Calculated properties

## NbPtSi (Pnma, No. 62), Co substituting for Pt, sublattice concentration 1/8
TASK results
DOS near EF (about ±0.4 eV): 0.494 states/eV per atom

## C15 GdNi₂, neutral O at an interstitial site, supercell of 24 atoms
DFT-r2SCAN results
DOS near EF (about ±0.4 eV): 0.576 states/eV per atom
spin polarization near the Fermi level: 23.91 %
largest atomic spin magnetic moment: 7.166 μB

## Pt₃Se₄Te₂ (R3, No. 146), S substituting for Te (site 2 of 2), sublattice concentration 1/8
DFT (LDA) results
DOS near EF (about ±0.4 eV): 0.326 states/eV per atom

## BaLa₂Pt (R-3m, No. 166)
DFT-r2SCAN results
DOS near EF (about ±0.4 eV): 1.504 states/eV per atom

## Mg5Rh6Bi (C2/m), neutral Mg vacancy (site 2 of 3), 36-atom cell
DFT-PBEsol results
DOS near EF (about ±0.4 eV): 0.515 states/eV per atom

## Cr₅Ir₄ (I4/mmm, No. 139)
vdW-DF results
DOS near EF (about ±0.4 eV): 1.269 states/eV per atom

## Y₃RhPd₂In₂Sn (Cm, No. 8), neutral antisite Sn on the In sublattice, supercell of 27 atoms
DFT-r2SCAN results
DOS near EF (about ±0.4 eV): 0.580 states/eV per atom

## TaCo₂Al₅ (I4/mmm, No. 139), neutral missing Co atom, supercell of 40 atoms
DFT-r2SCAN results
DOS near EF (about ±0.4 eV): 0.282 states/eV per atom

## LaRh2P2 (P3221), neutral La interstitial, 30-atom cell
DFT-r2SCAN results
DOS near EF (about ±0.4 eV): 0.451 states/eV per atom

## AuCuNi3Sn2 (P1), neutral Sn-on-Au antisite, 35-atom cell
HISS results
DOS near EF (about ±0.4 eV): 0.384 states/eV per atom

## Ti₆Al₂P (P-62m, No. 189), neutral antisite P on the Al sublattice, supercell of 54 atoms
mBEEF results
DOS near EF (about ±0.4 eV): 0.829 states/eV per atom

## TaW (P-1), Zr substituting for Ta (site 3 of 4), 1 in 16
DFT-PBEsol results
DOS near EF (about ±0.4 eV): 0.727 states/eV per atom